According to PBEsol on r2SCAN geometries, amorphous Ir<sub>45</sub>Ta<sub>55</sub> with one Ir atom replaced by Rh (mean over sites) (remark: not checked against measurements; a learned potential made the glass; only 2 sites gave a value; sites were chosen for an easy hop of the host's atom) has a binding energy to a neighbouring Ir vacancy (positive if they attract) of -0.05 eV and a barrier to hop into a neighbouring Ir vacancy of 1.00 eV.